DFT (r2SCAN) predicts that monoclinic GeSi₃O₈ (C2) ((001) plane strained biaxially by +1.2%) has a CBM effective mass of 0.59 m_e.

GFN1-xTB (tight binding) predicts that a freestanding sheet of W₂SSe₃ (uniaxial strain of +1.6% in the sheet plane, transverse to the shortest primitive vector, no Poisson relaxation) has a CBM effective mass of 0.44 m_e.

DFT (PBE) predicts that monoclinic Pb₄SSe₂Te (C2/m) (uniaxial [010] strain of +2%, laterally clamped) has a CBM effective mass of 0.13 m_e.

r2SCAN+D4 gives wurtzite MgO (P6₃mc) (applied [1-100]–[0001] shear of +1.8%) a CBM effective mass of 0.37 m_e.

DFT (PBEsol) gives CdF2 (P42/mnm) a CBM effective mass of 0.42 m_e. When CdF2 (Fm-3m) is measured, the electron mass is 0.4 m_e.

DFT (PBEsol) gives monoclinic sodium lithium bismuth sulfide NaLi₂Bi₃S₆ (C2/m) ((010) plane strained biaxially by +3%) a CBM effective mass of 0.25 m_e.

DFT (r2SCAN) predicts that rhombohedral aluminum oxide Al₂O₃ (R3m) has a CBM effective mass of 0.38 m_e.

DFT (PBEsol) predicts that rhombohedral Mg₂BVO₆ (R3) (-3% uniaxial strain parallel to [11-20]) has a CBM effective mass of 3.03 m_e.

revPBE+D3(BJ) predicts that orthorhombic tin oxide SnO (Pmn2₁) (+2% uniaxial strain parallel to [001]) (remark: doubtful: it relaxed to a cell whose proportions differ from the given one's by over 8%) has a CBM effective mass of 0.28 m_e.

DFT-LDA predicts that W2Mo2S7Se (Pm) (-1.5% biaxial strain in the (001) plane) (remark: doubtful) has a CBM effective mass of 0.56 m_e.

DFT (PBE) predicts that trigonal TiSiC₂ (P3m1) (remark: doubtful) has a CBM effective mass of 0.91 m_e.

DFT (PBEsol) predicts that cubic perovskite CsSnBr₃ (remark: doubtful: the gap is so narrow that the bands may be inverted) has a CBM effective mass of 0.07 m_e.

PBE+D3(BJ) gives hexagonal indium gallium sulfide InGaS₂ (P6₃mc) ((0001) plane strained biaxially by +3%) a CBM effective mass of 0.12 m_e.

DFT (r2SCAN) gives tetragonal KLaGeO₄ (P4/nmm) a CBM effective mass of 0.39 m_e.

DFT (PBEsol) predicts that InGaO3 (Cm) (-1.5% uniaxial strain along [010]) has a CBM effective mass of 0.19 m_e.

DFT (PBEsol) predicts that Mg3CdHgSSe4 (Pm) has a CBM effective mass of 0.10 m_e.

DFT (PBE) predicts that RbCdGeAs2 (P-1) (-1.2% uniaxial strain along [100]) has a CBM effective mass of 0.36 m_e.

vdW-DF gives monoclinic magnesium cadmium zinc oxide Mg₆CdZnO₈ (C2/m) (+1.5% uniaxial strain parallel to [100]) a CBM effective mass of 0.33 m_e.

DFT (r2SCAN) gives In3P2As (Imm2) a CBM effective mass of 0.05 m_e.

rev-vdW-DF2 gives Li4TaBiNb2O12 (R3) (-1.5% uniaxial strain along [0001]) a CBM effective mass of 2.27 m_e.

DFT-LDA predicts that tetragonal potassium bismuth oxide KBiO₂ (P4mm) has a CBM effective mass of 0.25 m_e.

DFT (PBE) gives Sr2HfTiO6 (P4/m) a CBM effective mass of 0.71 m_e.

TPSS gives rhombohedral HfSi₄C₅ (R3m) a CBM effective mass of 0.69 m_e.

DFT (PBEsol) predicts that rhombohedral magnesium zinc tin oxide MgZnSn₂O₆ (R3) has a CBM effective mass of 0.24 m_e.

DFT (r2SCAN) predicts that hexagonal Be₂ScN₂Cl (P-6m2) has a CBM effective mass of 1.21 m_e.

DFT (r2SCAN) gives CdAs2O6 (P-31m) a CBM effective mass of 0.28 m_e.

non-SCC DFTB+LJ (tight binding) predicts that 3R-MoS₂ (biaxially strained by +1% in the (0001) plane, cell otherwise fixed) has a CBM effective mass of 0.85 m_e. Experimentally, MoS2 (P63/mmc) has an electron mass of 0.85 m_e (approximate, electron-doped surface layer, density of order 1e13 cm-2, ARPES).

DFT-LDA gives cubic Ge₃N₄ (I-43d) (+2.4% uniaxial strain parallel to [110]) a CBM effective mass of 0.21 m_e.

TPSS gives LiNbO3-type ZnSnO3 (R3c) a CBM effective mass of 0.19 m_e.

DFT (r2SCAN) predicts that Cd3Al2SiO8 (Cm) has a CBM effective mass of 0.34 m_e.

DFT-LDA predicts that alpha-cristobalite-like CO₂ ((001) plane strained biaxially by -3.6%) has a CBM effective mass of 0.84 m_e.

DFT (PBE) predicts that hexagonal zinc gallium oxide Zn₂Ga₂O₅ (P6₃/mmc) (using the Zn₂In₂O₅ cell parameters) has a CBM effective mass of 0.10 m_e.